Simulation summary

Crystal, Symmetry, Case, Functional, Mean outward shift of the defect site's first shell of neighbours [Å], Largest shift of a host atom [Å]
In2Ga5As5Sb2, Cm, "neutral Ga vacancy (site 5 of 5), 42-atom cell", r²SCAN, -0.356, 0.376
trigonal Sc₃Ir₂NiSn₃, P31m, "neutral tin vacancy defect, 27-atom supercell", r²SCAN, 0.069, 0.126
orthorhombic YSc₂In₃N₆, Pmm2, "neutral yttrium-on-indium antisite (site 1 of 3), 24-atom supercell", r²SCAN, 0.021, 0.049
tetragonal Mg₂Sc₂Au₂AgZn, P4̄m2, "neutral gold vacancy defect (site 2 of 2), 32-atom supercell", r²SCAN, -0.024, 0.040
orthorhombic Au₅Ag, Amm2, "neutral silver vacancy defect, 36-atom supercell", r²SCAN, -0.043, 0.054
orthorhombic V₁₂MnAl₃, Pmmm, "neutral aluminum vacancy defect (site 2 of 2), 32-atom supercell", r²SCAN, -0.043, 0.252
rhombohedral Sc₄AgCu₂Zn, R3̄m, "neutral zinc vacancy defect, 32-atom supercell", r²SCAN, -0.061, 0.081
tetragonal Pd₅Se₈, I4̄m2, "neutral selenium vacancy defect (3-fold site), 26-atom supercell", r²SCAN, -0.003, 0.107
monoclinic YSc₄InN₆, Pm, "neutral scandium vacancy defect (site 4 of 4), 24-atom supercell", r²SCAN, 0.132, 0.145
triclinic In₃Ga₄Sb₇, P1, "neutral antimony vacancy defect (site 3 of 7), 28-atom supercell", GGA-PBEsol, -0.530, 0.973
rhombohedral Hf₃Zr₄N₇, R3, "neutral zirconium vacancy defect (site 2 of 2), 28-atom supercell", r²SCAN, 0.077, 0.115
hexagonal W₂TiMoTe₈, P6̄m2, "neutral tungsten vacancy defect, 36-atom supercell", r2SCAN+rVV10, -0.034, 0.041
trigonal ZrSn₃S₇Te, P3m1, "neutral tin vacancy defect (site 1 of 3), 36-atom supercell", r2SCAN+D3(BJ), -0.054, 0.905
tetragonal Ti₂Ir₂In, P4/mbm, "neutral indium-on-titanium antisite, 30-atom supercell", r²SCAN, 0.034, 0.068
BaMn2Sn2, I4/mmm, "neutral Sn vacancy, 25-atom cell", GGA-PBEsol, -0.757, 1.196
monoclinic W₃MoSSe₇, Pm, "neutral tungsten-on-selenium antisite (site 4 of 7), 24-atom supercell", r2SCAN+rVV10, -0.058, 0.102
rhombohedral Ca₂YAl₉, R3̄m, "neutral calcium-on-aluminum antisite (site 2 of 3), 48-atom supercell", r²SCAN, 0.146, 0.173
TiNbMo6, P4/mmm, "neutral Ti vacancy, 32-atom cell", r²SCAN, -0.054, 0.054
tetragonal TaNbCo₃Al₃, P4mm, "neutral tantalum-on-niobium antisite, 32-atom supercell", r²SCAN, -0.005, 0.019
orthorhombic HfTi₃N, Pmn2₁, "neutral nitrogen vacancy defect, 30-atom supercell", r²SCAN, 0.015, 0.049
monoclinic LaY₂Cu₂Al₇, C2/m, "neutral lanthanum-on-copper antisite, 36-atom supercell", r²SCAN, 0.272, 0.285
monoclinic Y₃Zn₄Ga₄, C2/m, "neutral zinc vacancy defect, 33-atom supercell", r²SCAN, -0.252, 1.324
HfTi3CrC5, R3m, "neutral C vacancy (site 5 of 5), 40-atom cell", r²SCAN, 0.102, 0.116
rhombohedral Pd₂Sn₄Sb, R3̄m, "neutral antimony-on-palladium antisite, 28-atom supercell", r²SCAN, 0.211, 0.386
orthorhombic MgHfPt₂Sb₂, Fdd2, "neutral magnesium-on-platinum antisite, 24-atom supercell", r²SCAN, 0.087, 0.302
Ca2ZnGa4Al3, P-4m2, "neutral Ca vacancy, 30-atom cell", r²SCAN, -0.021, 0.115
TiTa5Pt2, P-4m2, "neutral Ti vacancy, 32-atom cell", r²SCAN, -0.022, 0.137
tetragonal FeCo₂PtN, P4/mmm, "neutral iron-on-platinum antisite, 30-atom supercell", r²SCAN, -0.051, 0.074
tetragonal SrPt₄Ga₂, P4₂/mnm, "neutral strontium vacancy defect, 28-atom supercell", r²SCAN, -0.076, 0.635
Ba5Sr5Mg2, C2/m, "neutral Sr vacancy (12-fold site), 36-atom cell", r²SCAN, -0.016, 0.093
rhombohedral Na₄LiI₅, R3̄m, "neutral iodine vacancy defect (site 1 of 3), 30-atom supercell", HSE06, -0.100, 0.100
orthorhombic SrLaAuSTe₂, Cmcm, "neutral sulfur vacancy defect, 36-atom supercell", r²SCAN, -0.147, 0.875